First-principles data

- rock salt MgO, vacancy on the O sublattice, +2 charge state, excluding phonon scattering by free carriers: HSE06 (partly with r2SCAN force constants) + T-matrix and Boltzmann transport (remark: the same calculation in r2SCAN missed its lab check on dopants that give free carriers; the defect's scattering is probably a little low; a lower structure may have been missed; this charge state may not be the stable one) lattice thermal conductivity at 300 K (1e17 defects/cm³) 54.8 W/(m K), lattice thermal conductivity at 300 K (1e18 defects/cm³) 54.7 W/(m K), lattice thermal conductivity at 300 K (1e19 defects/cm³) 53.2 W/(m K), lattice thermal conductivity at 300 K (1e20 defects/cm³) 43.4 W/(m K), lattice thermal conductivity at 300 K (1e21 defects/cm³) 22.3 W/(m K)
- corundum-type Ga2O3, Zr dopant on a Ga site, +1 charge state, 1 × 10²⁰ defects per cm³, excluding phonon scattering by free carriers: r2SCAN + T-matrix and Boltzmann transport (remark: this method missed its lab check on dopants that give free carriers; the defect's scattering is probably a little low) lattice thermal conductivity at 300 K (perpendicular to c) 14.9 W/(m K), lattice thermal conductivity at 300 K (along c) 15.4 W/(m K)